tetragonal MnRu₂Al₅ [I4/mmm]
functional: r2SCAN
remark: doubtful: it includes the strain energy of another functional's geometry
energy of mixing from Mn3Al5 and Ru3Al5 in the P4/mmm structure: 2.102 meV/atom